Within DFT-HSE06, an added F atom (bonded to 1 Ga at 1.90 Å and 1 In at 2.24 Å with an angle of 111°; 1.2 Å into the amorphous In3GaZn2O8 from the interface) at an O vacancy with added F (charge +1; 1.2 Å into the amorphous In3GaZn2O8 from the interface) in a stack of amorphous Al2O3 on amorphous In3GaZn2O8 (remark: one small model of the interface) is found to have a ground-state intrinsic atomic orbital (IAO) charge on the fluorine atom of -0.50 e.
Within rev-vdW-DF2, the reaction (CH3)2NNH2* → N(CH3)2* + NH2* on Ir(111) precovered with 2.9 PF3 per nm² (1.03 nm² cell) (remark: this method missed its lab check on clean surfaces' barriers; any barrier to entering the layer is left out) is found to have a TS energy vs. gas-phase reactant of -1.73 eV.
Decohesion at a (001) layer of palladium atoms substituting for molybdenum in molybdenum silicide MoSi2 (space group I4/mmm, tetragonal) (C11b-type structure, Pd coverage 2.44 nm⁻² (1 per 4 in-plane primitive cells), neutral supercell, cut across a 1.33 Å interplanar gap, both faces Si-terminated) was studied in PBEsol on rescaled r2SCAN geometries (remark: not checked against measurements; may depend on the slab's thickness), where its relaxed ΔW_sep per Pd atom (bulk-to-surface E_seg, negative if embrittling) equals -1.89 eV, its relative change in relaxed W_sep vs. the pure crystal equals -14.1 % and its Griffith work of fracture after relaxation (both fracture surfaces together) equals 4.53 J/m².
Within r2SCAN+rVV10, the removal of one surface atom as InCl2(g) on initially clean In0.5Ga0.5As(110) after adsorption of 11.0 Cl atoms per nm² (surface area of 1.46 nm² per cell) (remark: not checked against measurements; a rebuilt layer, which a real surface needn't reach; an upper bound; the alloy is an ordered stand-in) is found to have a removal energy at the easiest site found, with any ligands taken from the surface of 3.53 eV.
gaseous YCp2H (name: bis(cyclopentadienyl)hydridoyttrium) was studied in ωB97X-D3(BJ), where its Y Hirshfeld charge equals 0.54 e, its Hirshfeld group charge q(Cp) per ligand equals -0.13 e and its Hirshfeld charge of the monatomic H ligand on the Y center equals -0.28 e.
Within ωB97M-V/SMD//B3LYP-D4, the Si(OH)3-C6H5 cluster (modelling a low-k film, as deposited or after a plasma) undergoing Si-C bond cleavage by F⁻ in water (1 M etchant, 3 more waters treated explicitly, associative channel) (remark: this method missed its lab check) is found to have a relative electronic energy of the pre-reactive complex (separated reactants set to zero) of -62.9 kJ mol⁻¹, an electronic energy of TS1 (Si–F bond formation) relative to the isolated reactants of -27.8 kJ mol⁻¹, an electronic energy of the adduct intermediate relative to the separated reactants of -48.5 kJ mol⁻¹, an electronic energy change from the separated reactants to the second transition state, in which the Si–C bond is cleaved and 2 H transfers take place of 70.1 kJ mol⁻¹ and a product complex (PC) electronic energy relative to infinitely separated reactants of -142.1 kJ mol⁻¹.
Within r2SCAN+rVV10 on rev-vdW-DF2 geometries, an ordered monolayer of the phosphonic acid C10H6F17O3P (R-PO(OH)2 → RPO3H* + ½ H2, R = 1H,1H,2H,2H-perfluorodecyl) on adsorbate-free θ-phase TaN(0001) with Ta as the top layer (molecular coverage 3.84 nm⁻², 2 per periodic cell) (remark: not checked against measurements; the uncoated surface has a lower, rebuilt form; a head's P has sunk onto the metal, so it's no plain phosphonate; a packing that reacted further is lower, so the layer may not last; a proton has passed between the heads, so the equation gives their average form) is found to have a reaction energy per molecule relative to the uncoated surface and gas-phase molecules (negative = favorable) of -4.32 eV.
gaseous Fe(CO)3(thf) (name: tricarbonyl(tetrahydrofuran)iron) was studied in ωB97M-V//ωB97X-D3(BJ) (remark: a ground state's spin is unsure), where its energy of the relaxed cation relative to the cation at the neutral geometry equals -0.83 eV.
Within r2SCAN with HSE06 band edges, Rh substituting for Mg in rutile MgF2 (remark: less sure for a partly filled d or f shell; an unsure finite-size correction; the carriers may be the host's own; a charge may not be stable; the host's gap may be too narrow) is found to have a (2+/+) level relative to the valence band maximum of 0.96 eV and a (2+/+) level's depth below the conduction band minimum of 8.51 eV.
Within DFT (LDA), tetragonal HfO2 (P42/nmc) with cation sites 6.25% occupied by La and O sites 1.56% vacant for compensation and 1.56% vacant uncompensated (no applied stress, one SQS realization with cell contents Hf30La2O62) (remark: the same calculation in r2SCAN+rVV10 missed its lab check; the tetragonal cell is distorted, and is tetragonal only on average) is found to have an energy relative to the polar orthorhombic Pca2_1 phase of 22.5 meV per formula unit.
the decomposition of SiCl4* to SiCl3* + Cl* over silicon-terminated TaSi2(10-12) with preadsorbed fluorine (15.7 atoms/nm²) (in-plane cell area 1.53 nm²) was studied in rev-vdW-DF2 (remark: this method missed its lab check on clean surfaces' barriers; the layer has a lower arrangement that the search missed; the barrier may be far too high, as the path may not begin at the reactant's lowest pose; the surface itself rearranges; counts from the reactant's rearranged layer; the top may be too high, as its layer is in a higher form than the reactant's; the search may have missed a lower arrangement of the layer; may include a further rebuilding of the surface; it binds differently on the clean surface), where its change in transition-state energy from the clean surface, with both energies relative to the gas equals 1.68 eV.
Interstitial Ta in cubic La2O3 (space group Ia-3) was studied in r2SCAN with HSE06 band edges (remark: a lower state may be missing; spin-orbit coupling matters here, and is left out; less sure for a partly filled d or f shell; r2SCAN misplaces the host's 4f levels; an unsure finite-size correction; a charge may not be stable; the host's gap may be too narrow), where its (5+/4+) level relative to the valence band maximum equals 3.11 eV, its (5+/4+) level's depth below the conduction band minimum equals 1.82 eV, its (4+/3+) level relative to the valence band maximum equals 3.23 eV and its (4+/3+) level's depth below the conduction band minimum equals 1.69 eV.
the gas-phase dissociative electron attachment e⁻ + AsMe2(NEt2) → AsMe2⁻ + NEt2 was studied in CCSD(T)//ωB97X-D3(BJ) (remark: not checked against measurements), where its minimum energy thermochemically required for the reaction at 0 K equals 1.75 eV.
Within HSE06 on r2SCAN geometries, an O atom (bonded to 1 In and 2 Ga; 3.25 Å from the defect) at an O vacancy holding one H (charge -1; as H on metal; the missing O was bonded to 1 In and 2 Ga; nearest metals Ga at 1.8 Å, In at 2.1 Å, Ga at 2.1 Å, Ga at 3.4 Å and Ga at 3.6 Å) in amorphous In-Ga mixed oxide with a molar In-to-Ga ratio of 1:5 (remark: such values missed their lab check; a learned potential made the glass; metals trap two of the electrons, and in HSE06 such forms are almost never as stable as charge +1) is found to have a NQCC C_Q for ¹⁷O of 4.73 MHz.
An ordered monolayer of the aminosilane C12H29NSi (O-H* + R-SiMe2(NMe2) → O-SiMe2R* + HNMe2, R = octyl) on hydroxylated rutile SnO2(110), with 4.7 terminal OH and 4.7 bridging OH per nm² (molecular coverage 2.33 nm⁻², 1 per periodic cell) was studied in BEEF-vdW on rev-vdW-DF2 geometries (remark: this kind of calculation missed its lab check; sensitive to the slab's thickness; such changes were mostly too negative), where its coating-induced work function change Δφ from the vacuum level shift under flat-band conditions equals -0.24 eV.
W on Ru(0001)-supported pseudomorphic bilayer Ag (one adatom) was studied in r2SCAN+rVV10 (remark: this method missed its lab check on metal adatoms; the added element's arrangement is assumed; one such structure, met by chance), where its E_ads relative to the isolated atom, incorporated or surface-restructured configuration equals -2.980 eV.
Within DFT (LDA), polar orthorhombic (Pca21) ZrO2 with Y on 6.25% of the cation sites and Mo on 3.12% of the cation sites (stress-free, one quasi-random Zr29Y2MoO64 cell) (remark: not checked against measurements) is found to have an ε∞ (mean) of 5.58.
Within r2SCAN-D4/SMD//B3LYP-D4, Ga-P bond breaking by H3PO4(aq) in GaP modeled as a Ga(OH)2(H2O)-PH2 cluster (no further explicit waters, etchant at 1 mol/L, a path on which the metal first binds the new group) (remark: this method missed its lab check; the metal has fewer neighbors than in many solids, so may react far more easily than its film; the metal may hold too few waters; ωB97M-V's barriers on metals are below measured ones) is found to have an overall free-energy barrier ΔG‡ (25 °C, largest climb from the reactants or any earlier minimum) of 44.4 kJ mol⁻¹ and a decadic logarithm of the Eyring–Polanyi rate per bond in s⁻¹ at 25 °C with etchant at 1 mol dm⁻³ of 5.0.
interstitial H near the interface of Al2O3 on Al0.25Ga0.75N(0001) (5.0 Å into the Al0.25Ga0.75N from interface 2, the N face, (000-1), of Al0.25Ga0.75N against Al2O3, bonded to 1 N at charge +1, bonded to 1 Al + 2 Ga at charge -1) was studied in HISS (remark: one site in one model; a metastable level in HSE06; the same calculation in HSE06 missed its lab check), where its energy of the +1/0 transition level relative to the valence-band edge of Al0.25Ga0.75N equals 4.47 eV and its energy of the 0/-1 transition level relative to the valence-band edge of Al0.25Ga0.75N equals 2.48 eV.
An Al atom (bonded to 3 O at 1.81 to 1.90 Å, 1 C at 2.01 Å and 1 F at 2.15 Å; bonded to the added F; 1.0 Å into the amorphous Al2O3 from the interface at the C face (000-1) of 4H-SiC) at a C dangling bond (backed by three Si) with added F (charge 0; 0.4 Å into the 4H-SiC from the interface at the C face (000-1) of 4H-SiC) in a stack of Al2O3/4H-SiC(0001) was studied in DFT-HSE06 (remark: one small model of the interface; includes a wider rearrangement of the stack), where its ground-state intrinsic atomic orbital (IAO) charge on the aluminum atom equals 1.20 e.
Ba on Hf's site next to W on Hf's site in monoclinic HfO2 (space group P21/c) (charge -2, spin 1, about C1 symmetry, nucleus: Hf with 7 O at 2.06 to 2.27 Å, 3.41 Å from the atom with the most spin) was studied in DFT-HSE06 (remark: hardly checked against measurements for such a metal; the isotropic part lacks core polarization), where its isotropic hyperfine coupling constant of ¹⁷⁷Hf equals 5.27 MHz and its dipolar ¹⁷⁷Hf hyperfine coupling constant T (A∥ = a_iso + 2T) equals -0.19 MHz.
The reaction AlBr3* → Al vacancy + AlBr3(g) at a top Al atom (originally bonded to 6 F) on α-AlF3(01-12) at its sixfold site (1.92 nm² cell) was studied in r2SCAN+rVV10 (remark: not checked against measurements; a state may be metastable), where its desorption energy of the etching product equals 3.24 eV.
A Si atom (in CH3Cl2Si; bonded to C and 2 Cl, and to Ti of the surface) of reacted SiMeCl3 (split into CH3Cl2Si (on Ti) and Cl (on Ti)) on clean TiN(100) (at a coverage of 0.86/nm²) was studied in PBEsol ΔSCF on r2SCAN+rVV10 geometries (remark: not checked against measurements; other products may be lower), where its core-level Si 2p3/2 binding-energy shift (relative to Si bonded to C and 3 Cl in gaseous SiMeCl3, after adding the adsorbate-free surface's work function) equals -4.93 eV.
The jump of one host Si atom into a neighboring Si vacancy in Ti5Si3 (space group P63/mcm) (3.88 Å jump with fractional vector 0, -0.39, 0.5) was studied in RPBE (remark: not checked against measurements; not relaxed in its magnetic state; the jump passes through an intermediate minimum), where its energy barrier Eb equals 4.28 eV.